Relaxed structures from a DFT study of interstitial F at the ⟨100⟩ edge dislocation in Ta (Im-3m)

They can include metastable forms and reference structures, such as a clean host or a free molecule. Learned potentials proposed many of the starting structures, and made any amorphous part.

The defect in the dipole's cell (FTa408), relaxed in PBEsol with the first 198 atoms held:
409
Lattice="28.0768 0 0 0.112 27.8346 2.3206 0 0 9.2825" pbc="T T T"
Ta 1.74 1.215 2.318
Ta 5.327 1.472 2.318
Ta 8.729 1.502 2.318
Ta 27.883 3.274 2.318
Ta 3.347 3.497 2.319
Ta 10.697 3.538 2.317
Ta 7.019 3.828 2.317
Ta 16.106 5.436 2.319
Ta 26.097 5.458 2.318
Ta 1.37 5.593 2.318
Ta 12.763 5.572 2.317
Ta 4.778 5.749 2.321
Ta 9.258 5.774 2.313
Ta 17.836 7.697 2.318
Ta 21.106 7.659 2.319
Ta 24.381 7.711 2.319
Ta 14.589 7.81 2.318
Ta 27.636 7.831 2.318
Ta 2.739 8.019 2.319
Ta 11.427 8.005 2.315
Ta 5.71 8.284 2.317
Ta 8.484 8.375 2.315
Ta 19.503 10.005 2.319
Ta 22.727 10.01 2.32
Ta 16.317 10.117 2.317
Ta 25.921 10.127 2.32
Ta 0.963 10.323 2.319
Ta 13.211 10.316 2.317
Ta 4.005 10.595 2.318
Ta 10.188 10.617 2.316
Ta 7.082 10.804 2.316
Ta 27.404 12.641 2.318
Ta 2.404 12.882 2.318
Ta 11.787 12.89 2.317
Ta 5.515 13.109 2.318
Ta 8.672 13.114 2.316
Ta 3.933 15.4 2.317
Ta 10.266 15.406 2.318
Ta 7.101 15.495 2.317
Ta 5.497 17.825 2.317
Ta 8.721 17.83 2.318
Ta 3.844 20.124 2.318
Ta 7.118 20.176 2.318
Ta 5.461 22.47 2.318
Ta 8.789 22.482 2.318
Ta 3.756 24.713 2.319
Ta 7.131 24.783 2.318
Ta 5.442 27.041 2.318
Ta 8.841 27.06 2.318
Ta 3.553 1.359 4.638
Ta 10.469 1.425 4.638
Ta 7.043 1.525 4.638
Ta 1.551 3.376 4.639
Ta 12.562 3.352 4.638
Ta 5.207 3.688 4.639
Ta 8.789 3.801 4.638
Ta 24.431 5.407 4.639
Ta 14.436 5.5 4.639
Ta 27.765 5.52 4.638
Ta 11.097 5.629 4.637
Ta 3.053 5.663 4.64
Ta 6.778 5.936 4.645
Ta 16.206 7.748 4.639
Ta 19.47 7.666 4.639
Ta 22.744 7.674 4.64
Ta 26.014 7.767 4.639
Ta 1.161 7.909 4.639
Ta 12.992 7.902 4.637
Ta 4.266 8.111 4.638
Ta 9.918 8.076 4.635
Ta 7.119 8.6 4.637
Ta 17.903 10.046 4.639
Ta 21.115 9.994 4.641
Ta 24.33 10.056 4.641
Ta 14.75 10.207 4.638
Ta 27.495 10.216 4.64
Ta 2.487 10.444 4.639
Ta 11.692 10.442 4.636
Ta 5.509 10.768 4.638
Ta 8.679 10.779 4.637
Ta 25.858 12.526 4.64
Ta 0.867 12.76 4.639
Ta 13.315 12.758 4.638
Ta 3.943 13.016 4.638
Ta 10.246 13.026 4.637
Ta 7.096 13.143 4.637
Ta 2.367 15.309 4.639
Ta 5.514 15.464 4.637
Ta 8.687 15.472 4.638
Ta 3.894 17.779 4.637
Ta 7.109 17.841 4.638
Ta 5.48 20.161 4.638
Ta 8.754 20.169 4.639
Ta 3.793 22.427 4.64
Ta 7.124 22.491 4.639
Ta 5.441 24.76 4.639
Ta 8.823 24.775 4.639
Ta 3.726 26.98 4.638
Ta 7.143 27.07 4.639
Ta 1.74 1.215 6.959
Ta 5.327 1.472 6.959
Ta 8.729 1.501 6.959
Ta 27.883 3.274 6.959
Ta 3.347 3.497 6.96
Ta 10.697 3.538 6.958
Ta 7.019 3.828 6.959
Ta 16.106 5.436 6.96
Ta 26.097 5.458 6.959
Ta 1.37 5.593 6.959
Ta 12.763 5.572 6.958
Ta 4.778 5.749 6.962
Ta 9.258 5.774 6.954
Ta 17.836 7.697 6.96
Ta 21.106 7.659 6.961
Ta 24.381 7.711 6.96
Ta 14.589 7.81 6.959
Ta 27.636 7.831 6.959
Ta 2.739 8.019 6.96
Ta 11.427 8.005 6.956
Ta 5.71 8.284 6.958
Ta 8.484 8.375 6.956
Ta 19.503 10.005 6.96
Ta 22.727 10.01 6.962
Ta 16.317 10.117 6.959
Ta 25.921 10.127 6.961
Ta 0.963 10.323 6.96
Ta 13.211 10.316 6.958
Ta 4.005 10.595 6.959
Ta 10.188 10.617 6.957
Ta 7.082 10.804 6.958
Ta 27.404 12.641 6.96
Ta 2.404 12.882 6.959
Ta 11.787 12.89 6.958
Ta 5.515 13.109 6.959
Ta 8.672 13.114 6.957
Ta 3.933 15.4 6.958
Ta 10.266 15.406 6.959
Ta 7.101 15.495 6.958
Ta 5.497 17.825 6.958
Ta 8.721 17.83 6.959
Ta 3.844 20.124 6.959
Ta 7.118 20.176 6.959
Ta 5.461 22.47 6.96
Ta 8.789 22.482 6.959
Ta 3.756 24.713 6.96
Ta 7.131 24.783 6.959
Ta 5.442 27.041 6.959
Ta 8.841 27.06 6.96
Ta 3.553 1.359 9.279
Ta 10.469 1.425 9.279
Ta 7.043 1.525 9.279
Ta 1.551 3.376 9.28
Ta 12.562 3.352 9.279
Ta 5.206 3.688 9.28
Ta 8.789 3.801 9.279
Ta 24.431 5.407 9.279
Ta 14.436 5.5 9.28
Ta 27.765 5.52 9.279
Ta 11.097 5.629 9.277
Ta 3.053 5.663 9.281
Ta 6.778 5.936 9.285
Ta 16.206 7.748 9.28
Ta 19.47 7.666 9.28
Ta 22.744 7.674 9.281
Ta 26.014 7.767 9.28
Ta 1.161 7.909 9.28
Ta 12.992 7.902 9.277
Ta 4.266 8.111 9.279
Ta 9.918 8.076 9.276
Ta 7.119 8.6 9.277
Ta 17.903 10.046 9.279
Ta 21.115 9.994 9.281
Ta 24.33 10.056 9.282
Ta 14.75 10.207 9.279
Ta 27.495 10.216 9.28
Ta 2.487 10.444 9.28
Ta 11.692 10.442 9.277
Ta 5.509 10.768 9.279
Ta 8.679 10.779 9.277
Ta 25.858 12.526 9.28
Ta 0.867 12.76 9.28
Ta 13.315 12.758 9.279
Ta 3.943 13.016 9.279
Ta 10.246 13.026 9.278
Ta 7.096 13.143 9.278
Ta 2.367 15.309 9.279
Ta 5.514 15.464 9.278
Ta 8.687 15.472 9.279
Ta 3.894 17.779 9.278
Ta 7.109 17.841 9.278
Ta 5.48 20.161 9.279
Ta 8.754 20.169 9.28
Ta 3.793 22.427 9.28
Ta 7.125 22.491 9.279
Ta 5.441 24.76 9.28
Ta 8.823 24.775 9.28
Ta 3.726 26.98 9.279
Ta 7.143 27.07 9.279
Ta 19.39 0.751 2.316
Ta 22.77 0.789 2.319
Ta 15.964 0.905 2.321
Ta 26.248 0.969 2.316
Ta 12.303 1.251 2.319
Ta 21.089 3.045 2.317
Ta 17.72 3.092 2.318
Ta 24.46 3.123 2.318
Ta 14.317 3.248 2.319
Ta 19.435 5.348 2.318
Ta 22.761 5.365 2.319
Ta 21.125 12.343 2.32
Ta 17.962 12.427 2.321
Ta 24.29 12.438 2.319
Ta 14.853 12.632 2.319
Ta 19.556 14.724 2.323
Ta 22.707 14.736 2.316
Ta 16.438 14.933 2.326
Ta 25.811 14.954 2.314
Ta 0.818 15.19 2.316
Ta 13.371 15.19 2.322
Ta 21.141 17.045 2.316
Ta 18.023 17.202 2.328
Ta 24.206 17.251 2.312
Ta 14.994 17.503 2.334
Ta 27.26 17.501 2.311
Ta 2.307 17.7 2.314
Ta 11.897 17.709 2.325
Ta 19.685 19.423 2.327
Ta 22.511 19.582 2.306
Ta 25.512 19.806 2.305
Ta 0.605 19.989 2.312
Ta 13.602 20.015 2.336
Ta 10.381 20.134 2.322
Ta 23.572 22.074 2.311
Ta 26.889 22.237 2.306
Ta 2.135 22.373 2.316
Ta 12.1 22.401 2.326
Ta 17.421 24.312 2.344
Ta 24.943 24.36 2.311
Ta 0.363 24.566 2.312
Ta 13.892 24.59 2.327
Ta 10.505 24.738 2.321
Ta 19.495 26.269 2.314
Ta 22.94 26.384 2.32
Ta 15.886 26.612 2.333
Ta 26.515 26.642 2.314
Ta 1.991 26.888 2.315
Ta 12.27 26.928 2.319
Ta 16.729 19.808 2.353
Ta 15.418 22.253 2.351
Ta 21.34 24.05 2.367
Ta 18.728 22.008 2.497
Ta 21.075 0.745 4.639
Ta 17.694 0.816 4.637
Ta 24.491 0.859 4.637
Ta 14.163 1.063 4.641
Ta 28.029 1.095 4.638
Ta 19.403 3.053 4.639
Ta 22.775 3.071 4.638
Ta 16.028 3.161 4.637
Ta 26.158 3.192 4.638
Ta 21.098 5.341 4.64
Ta 17.769 5.383 4.639
Ta 19.54 12.364 4.641
Ta 22.71 12.375 4.641
Ta 16.399 12.516 4.641
Ta 21.13 14.703 4.641
Ta 17.986 14.806 4.646
Ta 24.272 14.827 4.636
Ta 14.909 15.067 4.644
Ta 27.352 15.069 4.635
Ta 11.824 15.308 4.641
Ta 19.549 17.071 4.642
Ta 22.698 17.093 4.638
Ta 25.729 17.383 4.629
Ta 0.733 17.607 4.632
Ta 10.313 17.783 4.641
Ta 21.073 19.293 4.631
Ta 23.966 19.71 4.622
Ta 27.09 19.906 4.625
Ta 2.222 20.059 4.634
Ta 11.995 20.077 4.649
Ta 21.627 21.923 4.64
Ta 25.231 22.153 4.615
Ta 0.487 22.31 4.63
Ta 10.446 22.449 4.641
Ta 19.448 23.992 4.635
Ta 23.102 24.185 4.627
Ta 26.716 24.469 4.629
Ta 2.073 24.65 4.635
Ta 12.184 24.677 4.645
Ta 21.19 26.278 4.632
Ta 17.764 26.379 4.64
Ta 24.71 26.506 4.636
Ta 0.227 26.768 4.632
Ta 14.04 26.792 4.648
Ta 10.542 27.012 4.64
Ta 16.523 17.376 4.654
Ta 13.457 17.612 4.651
Ta 18.258 19.759 4.657
Ta 15.185 19.91 4.668
Ta 17.04 22.199 4.72
Ta 13.751 22.333 4.656
Ta 15.607 24.503 4.66
Ta 27.262 17.498 6.949
Ta 25.52 19.799 6.935
Ta 0.61 19.985 6.949
Ta 23.595 22.086 6.872
Ta 26.902 22.235 6.944
Ta 24.976 24.379 6.937
Ta 26.528 26.649 6.949
Ta 19.391 0.757 6.962
Ta 22.769 0.785 6.956
Ta 15.958 0.917 6.962
Ta 26.253 0.975 6.957
Ta 12.308 1.248 6.96
Ta 21.089 3.044 6.96
Ta 17.719 3.096 6.961
Ta 24.46 3.123 6.958
Ta 14.317 3.248 6.959
Ta 19.434 5.349 6.96
Ta 22.762 5.365 6.959
Ta 21.125 12.345 6.962
Ta 17.963 12.428 6.961
Ta 24.29 12.439 6.96
Ta 14.853 12.631 6.96
Ta 19.558 14.728 6.965
Ta 22.706 14.739 6.959
Ta 16.44 14.933 6.965
Ta 25.811 14.953 6.957
Ta 0.819 15.189 6.957
Ta 13.37 15.188 6.963
Ta 21.142 17.051 6.965
Ta 18.032 17.203 6.966
Ta 24.205 17.251 6.952
Ta 14.997 17.5 6.969
Ta 2.308 17.7 6.956
Ta 11.895 17.708 6.966
Ta 19.714 19.44 6.973
Ta 22.509 19.609 6.959
Ta 16.758 19.81 6.98
Ta 13.602 20.009 6.973
Ta 10.377 20.134 6.964
Ta 18.921 22.04 6.999
Ta 15.416 22.252 6.985
Ta 2.137 22.373 6.957
Ta 12.097 22.4 6.968
Ta 21.235 23.98 6.966
Ta 17.496 24.293 6.973
Ta 0.369 24.567 6.953
Ta 13.888 24.593 6.97
Ta 10.502 24.739 6.963
Ta 19.492 26.293 6.966
Ta 22.911 26.354 6.957
Ta 15.906 26.601 6.962
Ta 1.993 26.888 6.957
Ta 12.266 26.929 6.965
Ta 21.892 21.893 9.077
Ta 25.219 22.155 9.249
Ta 19.34 24.069 9.23
Ta 21.073 0.748 9.276
Ta 17.695 0.81 9.284
Ta 24.494 0.865 9.279
Ta 14.158 1.068 9.284
Ta 28.025 1.092 9.279
Ta 19.403 3.051 9.28
Ta 22.775 3.074 9.278
Ta 16.028 3.161 9.282
Ta 26.159 3.192 9.28
Ta 21.099 5.341 9.28
Ta 17.768 5.383 9.281
Ta 19.54 12.363 9.282
Ta 22.711 12.376 9.282
Ta 16.398 12.515 9.281
Ta 21.13 14.702 9.282
Ta 17.983 14.801 9.286
Ta 24.272 14.829 9.277
Ta 14.909 15.066 9.285
Ta 27.352 15.069 9.277
Ta 11.826 15.31 9.282
Ta 19.546 17.067 9.288
Ta 22.695 17.104 9.277
Ta 16.517 17.368 9.288
Ta 25.734 17.385 9.269
Ta 0.731 17.607 9.274
Ta 13.459 17.615 9.288
Ta 10.315 17.784 9.283
Ta 21.058 19.314 9.292
Ta 18.229 19.705 9.294
Ta 23.989 19.706 9.256
Ta 15.192 19.914 9.296
Ta 27.089 19.914 9.265
Ta 2.218 20.06 9.276
Ta 12.001 20.08 9.287
Ta 17.048 22.175 9.298
Ta 0.482 22.312 9.273
Ta 13.762 22.334 9.292
Ta 10.449 22.45 9.282
Ta 23.192 24.219 9.253
Ta 15.638 24.484 9.287
Ta 26.71 24.465 9.27
Ta 2.069 24.649 9.278
Ta 12.191 24.677 9.286
Ta 21.186 26.263 9.28
Ta 17.724 26.418 9.279
Ta 24.732 26.521 9.266
Ta 0.222 26.766 9.277
Ta 14.059 26.785 9.284
Ta 10.544 27.012 9.282
F 20.327 22.502 10.438

The defect in the dipole's cell (FTa408), relaxed in PBEsol with the first 198 atoms held:
409
Lattice="28.0768 0 0 0.112 27.8346 2.3206 0 0 9.2825" pbc="T T T"
Ta 5.327 1.472 2.318
Ta 8.729 1.502 2.318
Ta 14.313 3.249 2.318
Ta 27.883 3.274 2.318
Ta 3.347 3.497 2.319
Ta 10.697 3.538 2.317
Ta 7.019 3.828 2.317
Ta 16.106 5.436 2.319
Ta 22.764 5.365 2.319
Ta 26.097 5.458 2.318
Ta 1.37 5.593 2.318
Ta 12.763 5.572 2.317
Ta 4.778 5.749 2.321
Ta 9.258 5.774 2.313
Ta 17.836 7.697 2.318
Ta 21.106 7.659 2.319
Ta 24.381 7.711 2.319
Ta 14.589 7.81 2.318
Ta 27.636 7.831 2.318
Ta 2.739 8.019 2.319
Ta 11.427 8.005 2.315
Ta 5.71 8.284 2.317
Ta 8.484 8.375 2.315
Ta 19.503 10.005 2.319
Ta 22.727 10.01 2.32
Ta 16.317 10.117 2.317
Ta 25.921 10.127 2.32
Ta 0.963 10.323 2.319
Ta 13.211 10.316 2.317
Ta 4.005 10.595 2.318
Ta 10.188 10.617 2.316
Ta 7.082 10.804 2.316
Ta 2.404 12.882 2.318
Ta 11.787 12.89 2.317
Ta 5.515 13.109 2.318
Ta 8.672 13.114 2.316
Ta 3.933 15.4 2.317
Ta 10.266 15.406 2.318
Ta 7.101 15.495 2.317
Ta 5.497 17.825 2.317
Ta 8.721 17.83 2.318
Ta 7.118 20.176 2.318
Ta 5.461 22.47 2.318
Ta 8.789 22.482 2.318
Ta 7.131 24.783 2.318
Ta 5.442 27.041 2.318
Ta 8.841 27.06 2.318
Ta 3.553 1.359 4.638
Ta 10.469 1.425 4.638
Ta 7.043 1.525 4.638
Ta 1.551 3.376 4.639
Ta 12.562 3.352 4.638
Ta 5.207 3.688 4.639
Ta 8.789 3.801 4.638
Ta 17.769 5.387 4.64
Ta 24.431 5.407 4.639
Ta 14.436 5.5 4.639
Ta 27.765 5.52 4.638
Ta 11.097 5.629 4.637
Ta 3.053 5.663 4.64
Ta 6.778 5.936 4.645
Ta 16.206 7.748 4.639
Ta 19.47 7.666 4.639
Ta 22.744 7.674 4.64
Ta 26.014 7.767 4.639
Ta 1.161 7.909 4.639
Ta 12.992 7.902 4.637
Ta 4.266 8.111 4.638
Ta 9.918 8.076 4.635
Ta 7.119 8.6 4.637
Ta 17.903 10.046 4.639
Ta 21.115 9.994 4.641
Ta 24.33 10.056 4.641
Ta 14.75 10.207 4.638
Ta 27.495 10.216 4.64
Ta 2.487 10.444 4.639
Ta 11.692 10.442 4.636
Ta 5.509 10.768 4.638
Ta 8.679 10.779 4.637
Ta 0.867 12.76 4.639
Ta 13.315 12.758 4.638
Ta 3.943 13.016 4.638
Ta 10.246 13.026 4.637
Ta 7.096 13.143 4.637
Ta 2.367 15.309 4.639
Ta 11.829 15.316 4.639
Ta 5.514 15.464 4.637
Ta 8.687 15.472 4.638
Ta 3.894 17.779 4.637
Ta 7.109 17.841 4.638
Ta 10.322 17.789 4.639
Ta 5.48 20.161 4.638
Ta 8.754 20.169 4.639
Ta 7.124 22.491 4.639
Ta 5.441 24.76 4.639
Ta 8.823 24.775 4.639
Ta 3.726 26.98 4.638
Ta 10.546 27.007 4.639
Ta 7.143 27.07 4.639
Ta 5.327 1.472 6.959
Ta 8.729 1.501 6.959
Ta 14.313 3.249 6.96
Ta 27.883 3.274 6.959
Ta 3.347 3.497 6.96
Ta 10.697 3.538 6.958
Ta 7.019 3.828 6.959
Ta 16.106 5.436 6.96
Ta 22.764 5.365 6.96
Ta 26.097 5.458 6.959
Ta 1.37 5.593 6.959
Ta 12.763 5.572 6.958
Ta 4.778 5.749 6.962
Ta 9.258 5.774 6.954
Ta 17.836 7.697 6.96
Ta 21.106 7.659 6.961
Ta 24.381 7.711 6.96
Ta 14.589 7.81 6.959
Ta 27.636 7.831 6.959
Ta 2.739 8.019 6.96
Ta 11.427 8.005 6.956
Ta 5.71 8.284 6.958
Ta 8.484 8.375 6.956
Ta 19.503 10.005 6.96
Ta 22.727 10.01 6.962
Ta 16.317 10.117 6.959
Ta 25.921 10.127 6.961
Ta 0.963 10.323 6.96
Ta 13.211 10.316 6.958
Ta 4.005 10.595 6.959
Ta 10.188 10.617 6.957
Ta 7.082 10.804 6.958
Ta 2.404 12.882 6.959
Ta 11.787 12.89 6.958
Ta 5.515 13.109 6.959
Ta 8.672 13.114 6.957
Ta 3.933 15.4 6.958
Ta 10.266 15.406 6.959
Ta 7.101 15.495 6.958
Ta 5.497 17.825 6.958
Ta 8.721 17.83 6.959
Ta 7.118 20.176 6.959
Ta 5.461 22.47 6.96
Ta 8.789 22.482 6.959
Ta 7.131 24.783 6.959
Ta 5.442 27.041 6.959
Ta 8.841 27.06 6.96
Ta 3.553 1.359 9.279
Ta 10.469 1.425 9.279
Ta 7.043 1.525 9.279
Ta 1.551 3.376 9.28
Ta 12.562 3.352 9.279
Ta 5.206 3.688 9.28
Ta 8.789 3.801 9.279
Ta 17.769 5.387 9.281
Ta 24.431 5.407 9.279
Ta 14.436 5.5 9.28
Ta 27.765 5.52 9.279
Ta 11.097 5.629 9.277
Ta 3.053 5.663 9.281
Ta 6.778 5.936 9.285
Ta 16.206 7.748 9.28
Ta 19.47 7.666 9.28
Ta 22.744 7.674 9.281
Ta 26.014 7.767 9.28
Ta 1.161 7.909 9.28
Ta 12.992 7.902 9.277
Ta 4.266 8.111 9.279
Ta 9.918 8.076 9.276
Ta 7.119 8.6 9.277
Ta 17.903 10.046 9.279
Ta 21.115 9.994 9.281
Ta 24.33 10.056 9.282
Ta 14.75 10.207 9.279
Ta 27.495 10.216 9.28
Ta 2.487 10.444 9.28
Ta 11.692 10.442 9.277
Ta 5.509 10.768 9.279
Ta 8.679 10.779 9.277
Ta 0.867 12.76 9.28
Ta 13.315 12.758 9.279
Ta 3.943 13.016 9.279
Ta 10.246 13.026 9.278
Ta 7.096 13.143 9.278
Ta 2.367 15.309 9.279
Ta 11.829 15.316 9.28
Ta 5.514 15.464 9.278
Ta 8.687 15.472 9.279
Ta 3.894 17.779 9.278
Ta 7.109 17.841 9.278
Ta 10.322 17.789 9.28
Ta 5.48 20.161 9.279
Ta 8.754 20.169 9.28
Ta 7.125 22.491 9.279
Ta 5.441 24.76 9.28
Ta 8.823 24.775 9.28
Ta 3.726 26.98 9.279
Ta 10.546 27.007 9.279
Ta 7.143 27.07 9.279
Ta 19.389 0.784 2.321
Ta 22.784 0.792 2.322
Ta 15.943 0.93 2.32
Ta 26.231 0.947 2.318
Ta 1.739 1.217 2.318
Ta 12.302 1.247 2.319
Ta 17.718 3.108 2.319
Ta 21.094 3.055 2.318
Ta 24.471 3.124 2.319
Ta 19.437 5.357 2.319
Ta 21.123 12.34 2.32
Ta 17.955 12.428 2.319
Ta 24.294 12.432 2.32
Ta 14.85 12.635 2.318
Ta 27.407 12.637 2.319
Ta 19.553 14.723 2.32
Ta 22.709 14.724 2.319
Ta 16.438 14.944 2.319
Ta 25.828 14.944 2.319
Ta 0.824 15.191 2.318
Ta 13.372 15.196 2.318
Ta 21.138 17.038 2.319
Ta 18.048 17.225 2.319
Ta 24.23 17.224 2.318
Ta 15.018 17.512 2.32
Ta 27.265 17.507 2.318
Ta 2.306 17.705 2.317
Ta 11.907 17.715 2.319
Ta 19.751 19.547 2.32
Ta 22.544 19.547 2.319
Ta 16.791 19.813 2.322
Ta 25.507 19.805 2.318
Ta 0.601 19.999 2.318
Ta 13.629 20.013 2.32
Ta 3.847 20.123 2.318
Ta 10.386 20.136 2.318
Ta 18.814 22.112 2.329
Ta 23.52 22.101 2.313
Ta 26.874 22.238 2.319
Ta 15.446 22.255 2.32
Ta 2.134 22.378 2.319
Ta 12.115 22.395 2.318
Ta 21.182 24.085 2.32
Ta 17.442 24.363 2.321
Ta 24.9 24.357 2.318
Ta 0.348 24.565 2.318
Ta 13.907 24.588 2.319
Ta 3.759 24.716 2.318
Ta 10.507 24.733 2.319
Ta 19.45 26.372 2.32
Ta 22.928 26.377 2.319
Ta 15.885 26.624 2.319
Ta 26.478 26.621 2.318
Ta 1.985 26.882 2.317
Ta 12.269 26.92 2.318
Ta 21.187 21.894 4.035
Ta 17.676 0.844 4.639
Ta 21.086 0.773 4.64
Ta 24.497 0.854 4.639
Ta 14.15 1.069 4.639
Ta 28.01 1.076 4.639
Ta 19.406 3.066 4.639
Ta 22.783 3.073 4.639
Ta 16.021 3.17 4.639
Ta 26.166 3.187 4.639
Ta 21.101 5.345 4.64
Ta 19.534 12.359 4.638
Ta 22.712 12.362 4.639
Ta 16.393 12.519 4.638
Ta 25.861 12.523 4.64
Ta 21.13 14.675 4.634
Ta 17.978 14.805 4.635
Ta 24.285 14.806 4.634
Ta 14.91 15.076 4.639
Ta 27.36 15.075 4.639
Ta 19.552 17.05 4.636
Ta 22.721 17.049 4.635
Ta 16.54 17.391 4.638
Ta 25.74 17.388 4.636
Ta 0.736 17.618 4.638
Ta 13.475 17.625 4.639
Ta 21.138 19.227 4.645
Ta 15.228 19.931 4.641
Ta 27.075 19.921 4.639
Ta 2.219 20.068 4.638
Ta 12.013 20.082 4.638
Ta 17.104 22.198 4.65
Ta 25.215 22.181 4.643
Ta 0.471 22.316 4.641
Ta 13.777 22.332 4.641
Ta 3.796 22.428 4.639
Ta 10.453 22.446 4.637
Ta 15.641 24.488 4.645
Ta 26.689 24.468 4.644
Ta 2.065 24.65 4.64
Ta 12.196 24.671 4.639
Ta 21.189 26.311 4.638
Ta 0.211 26.761 4.64
Ta 14.05 26.786 4.641
Ta 23.974 19.747 4.653
Ta 18.316 19.751 4.655
Ta 19.369 24.099 4.665
Ta 22.991 24.103 4.666
Ta 17.72 26.444 4.654
Ta 24.659 26.453 4.653
Ta 19.389 0.785 6.957
Ta 22.783 0.792 6.957
Ta 15.942 0.93 6.96
Ta 26.231 0.947 6.959
Ta 1.739 1.217 6.958
Ta 12.302 1.247 6.959
Ta 17.718 3.109 6.959
Ta 21.093 3.056 6.961
Ta 24.471 3.123 6.959
Ta 19.436 5.358 6.96
Ta 21.123 12.33 6.961
Ta 17.953 12.423 6.96
Ta 24.296 12.427 6.961
Ta 14.85 12.637 6.959
Ta 27.407 12.639 6.96
Ta 19.545 14.697 6.961
Ta 22.716 14.699 6.96
Ta 16.438 14.944 6.961
Ta 25.828 14.945 6.96
Ta 0.821 15.194 6.959
Ta 13.375 15.2 6.96
Ta 21.138 16.961 6.96
Ta 18.038 17.201 6.961
Ta 24.237 17.203 6.959
Ta 15.014 17.523 6.961
Ta 27.268 17.518 6.959
Ta 2.306 17.705 6.959
Ta 11.907 17.715 6.96
Ta 19.729 19.361 6.963
Ta 22.549 19.371 6.957
Ta 16.785 19.833 6.963
Ta 25.51 19.826 6.959
Ta 0.601 20.008 6.959
Ta 13.628 20.021 6.961
Ta 3.847 20.122 6.959
Ta 10.386 20.135 6.96
F 21.168 21.87 6.979
Ta 18.866 22.022 6.966
Ta 23.465 22.021 6.958
Ta 26.867 22.243 6.959
Ta 15.453 22.26 6.963
Ta 2.139 22.38 6.96
Ta 12.111 22.396 6.959
Ta 21.181 24.034 6.961
Ta 17.486 24.312 6.961
Ta 24.861 24.309 6.96
Ta 0.353 24.564 6.96
Ta 13.9 24.586 6.96
Ta 3.76 24.716 6.959
Ta 10.507 24.734 6.96
Ta 19.478 26.356 6.961
Ta 22.9 26.36 6.96
Ta 15.89 26.613 6.961
Ta 26.475 26.612 6.96
Ta 1.986 26.886 6.959
Ta 12.268 26.923 6.959
Ta 17.68 0.848 9.281
Ta 21.086 0.767 9.281
Ta 24.493 0.859 9.28
Ta 14.145 1.071 9.281
Ta 28.014 1.078 9.28
Ta 19.405 3.068 9.281
Ta 22.785 3.076 9.28
Ta 16.023 3.169 9.281
Ta 26.164 3.186 9.28
Ta 21.101 5.345 9.28
Ta 19.534 12.36 9.283
Ta 22.713 12.362 9.284
Ta 16.393 12.519 9.28
Ta 25.861 12.522 9.281
Ta 21.131 14.675 9.287
Ta 17.979 14.805 9.287
Ta 24.285 14.805 9.286
Ta 14.909 15.076 9.281
Ta 27.36 15.075 9.28
Ta 19.554 17.05 9.286
Ta 22.723 17.049 9.285
Ta 16.539 17.39 9.285
Ta 25.739 17.389 9.281
Ta 0.735 17.618 9.28
Ta 13.474 17.625 9.282
Ta 21.144 19.227 9.276
Ta 18.316 19.749 9.271
Ta 23.974 19.748 9.265
Ta 15.228 19.931 9.283
Ta 27.075 19.92 9.279
Ta 2.219 20.067 9.281
Ta 12.013 20.082 9.282
Ta 17.107 22.198 9.278
Ta 25.218 22.181 9.272
Ta 0.47 22.315 9.279
Ta 13.777 22.332 9.28
Ta 3.796 22.428 9.282
Ta 10.454 22.446 9.28
Ta 19.364 24.104 9.26
Ta 22.992 24.103 9.258
Ta 15.643 24.488 9.276
Ta 26.689 24.469 9.275
Ta 2.066 24.649 9.28
Ta 12.197 24.671 9.28
Ta 21.189 26.311 9.283
Ta 17.72 26.445 9.268
Ta 24.658 26.452 9.267
Ta 0.211 26.76 9.278
Ta 14.05 26.786 9.279
Ta 21.165 21.893 9.886
